First-principles data

Q: What does PBE+U give for Gd3 Ge6 Pt4 (P21/m, monoclinic)?
A: The largest spin moment on one atom is 6.920 μB.

Task: estimate the PET-OMat-S (machine-learned potential) result for Ga2 Ge2 Te5 (Cm, monoclinic) (remark: without LO-TO splitting).
Answer: highest zone-center phonon frequency 185 cm-1

Q: What does HSE06@PBE give for Li3OBr (lithium oxybromide) (Pm-3m, cubic) (with the lattice vectors of Li3OCl)?
A: The calculated band gap is 6.10 eV.

Task: estimate the PET-OMAD-S (machine-learned potential) result for Fe1 S1 Se1 (Pmn21, orthorhombic) (+1.2% (100) biaxial strain).
Answer: energy relative to the unstrained cell 4.149 meV/atom and mean in-plane stress, positive in tension 3.645 GPa